{"compound": "In2Ge2O7", "space_group": "Fd-3m", "method": "HSE06", "calculated electronic band gap [eV]": 3.09, "observed": "In2Ge2O7 (C2/m): band gap = 4.43 eV"}
{"compound": "monoclinic HfCdMgLi2O5", "space_group": "C2", "method": "r2SCAN", "calculated electronic band gap [eV]": 3.93}
{"compound": "monoclinic NbOsNa2O6", "space_group": "P21/c", "method": "HSE06", "calculated electronic band gap [eV]": 0.73}
{"compound": "ZnScInSe4", "space_group": "C2/c", "method": "r2SCAN+rVV10", "calculated electronic band gap [eV]": 1.47}
{"compound": "CaBi2SiO6", "space_group": "Pna21", "method": "r2SCAN", "calculated electronic band gap [eV]": 3.55}
{"compound": "orthorhombic Rh3SbTe5", "space_group": "Pmn21", "method": "r2SCAN+rVV10", "calculated electronic band gap [eV]": 0.00}
{"compound": "KTcO3", "space_group": "Pm-3m", "method": "r2SCAN", "calculated electronic band gap [eV]": 0.00}
{"compound": "triclinic ordered Sr1.5Ca1.5TiGe2O9", "space_group": "P1", "method": "HSE06", "calculated electronic band gap [eV]": 4.59}
{"compound": "orthorhombic MoAlO4", "space_group": "Cmmm", "method": "HSE06", "calculated electronic band gap [eV]": 1.68}
{"compound": "cubic MoSnO4", "space_group": "P213", "system": "spin polarisation off", "method": "r2SCAN+U+rVV10", "calculated electronic band gap [eV]": 3.13}
{"compound": "rhombohedral Zr2MgYSrN5", "space_group": "R3m", "method": "HSE06", "calculated electronic band gap [eV]": 1.53}
{"compound": "orthorhombic Ti3C", "space_group": "Fddd", "method": "r2SCAN", "calculated electronic band gap [eV]": 0.00}
{"compound": "orthorhombic Co2Ba2O5", "space_group": "Pnma", "method": "r2SCAN+U", "calculated electronic band gap [eV]": 1.58}
{"compound": "hexagonal Nb4ZrN6", "space_group": "P6322", "system": "spin polarisation off", "method": "r2SCAN", "calculated electronic band gap [eV]": 0.00}
{"compound": "orthorhombic Li2B3ON3", "space_group": "Pmm2", "method": "HSE06", "calculated electronic band gap [eV]": 1.57}
{"compound": "orthorhombic BeFe2CeB5", "space_group": "Imm2", "method": "HSE06", "calculated electronic band gap [eV]": 0.00}
{"compound": "GeNbO", "space_group": "Cmcm", "method": "r2SCAN", "calculated electronic band gap [eV]": 0.00}
{"compound": "tetragonal PdFe5", "space_group": "P4/nmm", "method": "r2SCAN", "calculated electronic band gap [eV]": 0.00}
{"compound": "Ge3Si", "space_group": "P-4m2", "method": "r2SCAN", "calculated electronic band gap [eV]": 0.56}
{"compound": "orthorhombic TaMg2N3", "space_group": "Immm", "method": "B3LYP", "calculated electronic band gap [eV]": 1.72}
{"compound": "rhombohedral ScRb2SbSe4", "space_group": "R-3m", "method": "G0W0 with spin-orbit coupling", "calculated electronic band gap [eV]": 1.67}
{"compound": "calcite-type MgCO3", "method": "HSE06", "calculated electronic band gap [eV]": 7.18}
{"compound": "hexagonal GaMn2N", "space_group": "P63/mmc", "method": "r2SCAN", "calculated electronic band gap [eV]": 0.00}
{"compound": "rocksalt ZnO", "method": "r2SCAN", "calculated electronic band gap [eV]": 1.55, "observed": "ZnO (P63mc): band gap = 3.34 eV"}